DFT results

Compound & Symmetry & System & Method & Remark & CBM effective mass [m₀] & experiment \\
\hline
Ag2 Ba1 F2 Pb1 Te2 & P4mm & - & DFT-r2SCAN & - & 0.87 & - \\
Al2 Hf1 Mg1 O6 & R3 & - & DFT-PBEsol & - & 0.62 & - \\
Al1 Cd3 O6 Sc1 & R3m & - & DFT-PBEsol & - & 0.24 & - \\
C$_{10}$H$_6$F$_6$N$_2$O$_2$ & P$\bar{1}$ & - & r2SCAN+D4 & doubtful & 2.38 & - \\
YSc3InN5 & Imm2 & - & BEEF-vdW & - & 0.33 & - \\
C$_{10}$H$_8$As$_3$O$_6$Ta & C2 & - & rev-vdW-DF2 & - & 1.08 & - \\
Cd1 Mg1 Te2 & R3m & - & DFT-r2SCAN & - & 0.14 & - \\
Au1 Ba1 F1 Se1 & P4/nmm & - & DFT-PBEsol & - & 0.21 & - \\
Ba2 Cl2 O1 S1 & C2 & - & r2SCAN+D3(BJ) & - & 1.01 & - \\
N8 Si3 Sn3 & C2 & - & DFT-PBEsol & - & 0.25 & - \\
O1 Se3 Te1 & P1 & +4.5% [010] uniaxial strain, lateral dimensions fixed & mTASK & doubtful & 0.64 & - \\
RbAlP & C2/m & - & DFT (LDA) & - & 0.40 & - \\
F3 In1 & R$\bar{3}$c & -3% biaxial strain parallel to (0001), zero out-of-plane strain & DFT (LDA) & - & 0.58 & - \\
Rb3 Ta1 Te4 & I$\bar{4}$3m & +3.6% biaxial strain parallel to (001), zero out-of-plane strain & DFT-PBEsol & - & 0.79 & - \\
B4 C1 Cl6 O1 & R3m & - & HSE06+D3 & - & 2.53 & - \\
LiNGeO & R-3 & - & mBJ & - & 0.93 & - \\
Cd1 F6 Ni1 & R$\bar{3}$ & uniaxial strain ∥ [0001]: +2% & DFT-PBEsol & doubtful & 3.28 & - \\
Al3 B1 Ga1 P5 & R3m & - & DFT-r2SCAN & - & 0.21 & - \\
Cd1 Mg3 Te4 & Pmm2 & - & DFT-r2SCAN & - & 0.18 & - \\
Ge1 H12 Si1 Sr2 & R$\bar{3}$m & -1.2% (0001) biaxial strain & DFT-PBEsol & - & 0.29 & - \\
Cd3 Mg4 Mn1 S4 Te4 & Cm & - & DFT-r2SCAN & - & 0.22 & - \\
brookite TiO$_2$ & Pbca & +3.6% shear deformation between [001] and [100] & GFN1-xTB (tight binding) & doubtful & 2.86 & unstrained TiO2 (anatase, I41/amd): electron mass = 1 m_e (approximate) \\
Cd1 Hg1 Pb2 Se4 & P3m1 & - & DFT-PBEsol & - & 0.12 & - \\
Bi1 I6 In1 Na2 & R3 & +0.5% (0001) biaxial strain & DFT-PBEsol & doubtful & 0.54 & - \\